First-principles data

Crystal; Symmetry; Method; Remark; Bulk-to-shear modulus ratio; Longitudinal wave speed c_L [km/s]; Shear sound velocity [km/s]; Mean sound speed [km/s]; Θ_D [K]; Lower limit of lattice thermal conductivity [W/m·K]
La2CoGa4Sn2; I4/mmm; r2SCAN meta-GGA; metallic, and in good metals electrons carry most of the heat; 1.94; 4.02; 2.22; 2.48; 265; 0.61
AgSnNb2S4; #164; r2SCAN meta-GGA; metallic, and in good metals electrons carry most of the heat; 2.63; 4.76; 2.39; 2.68; 294; 0.72
TaCo2B; #14; r2SCAN meta-GGA; metallic, and in good metals electrons carry most of the heat; 1.60; 6.37; 3.72; 4.12; 557; 1.6
Mg4PtCu2; #166; r2SCAN meta-GGA; metallic, and in good metals electrons carry most of the heat; 2.05; 4.47; 2.43; 2.71; 313; 0.78